First-principles data

a 4-atom Cu cluster on W(110), with half a layer of O in threefold hollows (2×1) (lowest form found, unreacted with the surface) was studied in r²SCAN+rVV10 (remark: this method missed its lab check; a larger cell may hold a lower, longer shape), where its −E_form per atom of the adsorbed cluster, relative to isolated adatoms (positive = stable) equals 0.17 eV, its E_detach (one atom to an isolated adatom) equals -0.08 eV, its energy per atom relative to the bulk metal equals 0.78 eV, its Eb = (E_slab + n E_atom − E_cluster/slab)/n equals 3.36 eV and its E_frag (2 + 2 atoms, fragments adsorbed) equals -0.04 eV.
Within RPBE, Ni_2 cluster adsorbed on Cu(111) (putative global minimum, unreacted with the surface) (remark: the same calculation in r2SCAN+rVV10 missed its lab check) is found to have a −E_form per atom of the adsorbed cluster, relative to isolated adatoms (positive = stable) of 0.26 eV, an E_detach (one atom to an isolated adatom) of 0.53 eV, an energy per atom relative to the bulk metal of 1.29 eV and an Eb = (E_slab + n E_atom − E_cluster/slab)/n of 2.85 eV.
Ir_4 cluster on the clean GaN(10-10) surface (putative global minimum, unreacted with the surface) was studied in PBEsol (remark: the same calculation in r2SCAN+rVV10 missed its lab check; a larger cell may hold a lower, longer shape; the flat form isn't level), where its −E_form per atom of the adsorbed cluster, relative to isolated adatoms (positive = stable) equals 1.68 eV, its E_detach (one atom to an isolated adatom) equals 1.90 eV, its energy per atom relative to the bulk metal equals 2.49 eV, its Eb = (E_slab + n E_atom − E_cluster/slab)/n equals 5.88 eV and its E_frag (2 + 2 atoms, fragments adsorbed) equals 1.98 eV.
Ta_2 on hydroxylated α-Al2O3(0001) (15.3 bridging OH nm⁻²) (putative global minimum, unreacted with the surface) was studied in r²SCAN+rVV10 (remark: this method missed its lab check; rests on an intact structure that is metastable against reacting with the surface), where its −E_form per atom of the adsorbed cluster, relative to isolated adatoms (positive = stable) equals 1.67 eV, its E_detach (one atom to an isolated adatom) equals 3.35 eV, its energy per atom relative to the bulk metal equals 5.13 eV and its Eb = (E_slab + n E_atom − E_cluster/slab)/n equals 3.17 eV.